Computed values

2-atom molybdenum cluster supported on monolayer HfS2 in the 1T phase, adsorption only, no surface reaction by HSE06+D3(BJ)//r2SCAN+rVV10 (remark: the same calculation in r2SCAN+rVV10 missed its lab check; rests on an intact structure that is metastable against reacting with the surface; the program warned about an electronic state) -> energy of the heaped or upright form less the flat-lying form 0.48 eV
wurtzite Al0.75Sc0.25N alloyed with Ga at 8.33% of the cation sites, (0001) film, in-plane biaxial strain +3%, a single quasi-random Al32Sc12Ga4N48 configuration by HSE06 on r2SCAN+rVV10 geometries (remark: this method missed its lab check) -> calculated band-gap energy (counting any defect levels) 4.19 eV